Simulation summary

[Ti(C₄H₃O₆)(OH)₃(H₂O)]²⁻ anion in water, distorted octahedral, singlet, ligand bound by 1 alcohol O and 1 carboxyl O, protonated at alcohol O; ligand, in any protonation state: L-tartrate by ωB97M-V/SMD//B3LYP-D4 with no outer waters → Wiberg bond order from Ti to the ligand's alcohol O 0.76, Wiberg bond index (WBI) for Ti–O(carboxyl) 0.38, smallest Ti–O(hydroxide) Wiberg bond index (WBI) 0.81, highest WBI among the Ti–OH bonds 0.88, Ti–OH₂ bond order (Wiberg) 0.20